## Ta2Ag2MgBaO8 [P-3, #147]
DFT (r2SCAN) results
C33: 135.6 GPa
C44: 31.03 GPa
ν_H: 0.336
longitudinal sound speed in the polycrystalline material: 4.374 km s⁻¹
shear sound speed (polycrystalline): 2.172 km s⁻¹
θ_D^el: 296.6 K

## NbAu4 [I4/m]
DFT (r2SCAN) results
C33: 204.4 GPa
C44: 29.31 GPa
ν_H: 0.434
longitudinal sound speed in the polycrystalline material: 3.502 km s⁻¹
shear sound speed (polycrystalline): 1.199 km s⁻¹
θ_D^el: 156.7 K

## Ni5CdP [P4/mmm], on the lattice of Ni5InP
DFT (r2SCAN) results
C33: 256.9 GPa
C44: 71.90 GPa
ν_H: 0.331
longitudinal sound speed in the polycrystalline material: 5.627 km s⁻¹
shear sound speed (polycrystalline): 2.826 km s⁻¹
θ_D^el: 410.7 K

## ordered NbW0.2Mo0.8 [P4/mmm, #123]
DFT-PBEsol results
C33: 403.7 GPa
C44: 65.71 GPa
ν_H: 0.336
longitudinal sound speed in the polycrystalline material: 5.785 km s⁻¹
shear sound speed (polycrystalline): 2.872 km s⁻¹
θ_D^el: 378.2 K

## Al2Sc2BaO7 [P63/m, #176], at 4.5 GPa
hybrid DFT (HSE06) results
C33: 297.5 GPa
C44: 67.84 GPa
ν_H: 0.302
longitudinal sound speed in the polycrystalline material: 7.862 km s⁻¹
shear sound speed (polycrystalline): 4.184 km s⁻¹
θ_D^el: 591.8 K

## 1T-zirconium diselenide
r2SCAN+D3(BJ) results
C33: 38.86 GPa
C44: 11.29 GPa
ν_H: 0.218

## Ruddlesden-Popper barium orthostannate [I4/mmm, #139]
DFT (r2SCAN) results
C33: 197.9 GPa
C44: 43.51 GPa
ν_H: 0.283
longitudinal sound speed in the polycrystalline material: 5.290 km s⁻¹
shear sound speed (polycrystalline): 2.912 km s⁻¹
θ_D^el: 379.9 K

## BeNa2GeSb2 [P3m1, #156]
DFT (LDA) results
C33: 41.29 GPa
C44: 7.42 GPa
optical transition energy (median): 2.654 eV
ν_H: 0.283
longitudinal sound speed in the polycrystalline material: 3.770 km s⁻¹
shear sound speed (polycrystalline): 2.073 km s⁻¹